Relaxed structures from a DFT study of interstitial Au in GaAl7N8 (Cm)

They can include metastable forms and reference structures, such as a clean host or a free molecule. Learned potentials proposed many of the starting structures, and made any amorphous part.

A periodic cell (Al28AuGa4N32, charge +2, atomic moments summing to 0.7 μB), relaxed in r2SCAN with forces of up to 0.12 eV/Å left:
65
Lattice="-5.0094 -6.2314 -5.3961 5.0094 -6.2314 5.3961 -5.0098 -6.2314 5.3975" pbc="T T T"
Al -5.033 -7.722 -2.745
N -4.405 -9.271 -1.9
Al -2.475 -9.316 -1.826
N -4.414 -6.257 -1.742
Al -2.542 -6.259 -1.741
Ga -5.281 -8.917 -0.256
N -7.098 -9.321 0.006
N -1.805 -9.303 0
N -1.955 -6.206 0.033
N -1.899 -3.088 0.043
Al -0.006 -3.117 0.04
Ga -0.011 -6.204 0.054
Au -3.558 -10.268 0.682
Al -7.457 -10.942 0.945
N 0.506 -10.876 0.938
N -4.425 -7.67 0.912
Al -2.489 -7.738 0.932
Al -2.506 -4.636 0.917
N 0.634 -1.615 0.936
Al -1.412 -11.032 0.982
N 0.608 -7.78 0.963
N 0.607 -4.628 0.953
N -5.112 -11.264 1.16
N -6.902 -13.984 2.709
Al -5.009 -13.958 2.701
N -1.914 -13.992 2.721
Al -5.041 -7.791 2.69
N -1.911 -7.797 2.703
Al -0.018 -7.76 2.72
N -1.905 -4.647 2.711
Al -0.015 -4.646 2.717
N -7.107 -10.875 2.817
N -1.729 -10.905 2.802
Al -5.208 -10.907 2.945
Al 0.192 -10.863 2.881
Al -2.563 -15.565 3.54
N -4.381 -6.217 3.458
Al -2.515 -6.223 3.533
N -4.436 -15.543 3.568
N -4.389 -12.436 3.619
Al -2.484 -12.43 3.623
Al -2.508 -9.36 3.594
N -4.443 -9.341 3.62
N 0.627 -9.249 3.626
N 0.572 -6.201 3.627
Al 2.497 -6.197 3.638
Al 2.49 -9.262 3.671
Ga -4.83 -6.375 5.268
Al -0.177 -6.375 5.323
N -2.074 -6.287 5.349
Al -4.874 -15.475 5.361
N -1.917 -12.451 5.429
Al -0.026 -12.367 5.428
N -1.97 -9.354 5.406
Ga -0.03 -9.32 5.435
N 3.216 -6.288 5.38
Al -2.521 -10.897 6.324
N 0.614 -10.883 6.331
Al -2.517 -7.826 6.323
Al 2.516 -7.759 6.314
N 0.617 -7.727 6.324
Al -2.543 -13.955 6.365
N -1.914 -13.986 8.124
N -1.921 -10.885 8.12
Al -0.029 -10.874 8.087
